We ran r²SCAN+rVV10 on rhombohedral C21H15BiO6 (R3, rhombohedral) and found that its electrons per atom (filled shells, Bi 6p) is 1.3, its band centre from the valence band top (filled shells, Bi 6p) is -3.63 eV, its electrons per atom (filled shells, O 2p) is 4.7 and its band centre from the valence band top (filled shells, O 2p) is -3.29 eV.
When CaPb2TeO6 (P21/c) is calculated with r²SCAN, the electrons per atom (filled shells, Te 5p) is 1.2, the band centre from the valence band top (filled shells, Te 5p) is -5.21 eV, the electrons per atom (filled shells, O 2p) is 5.1 and the band centre from the valence band top (filled shells, O 2p) is -2.33 eV.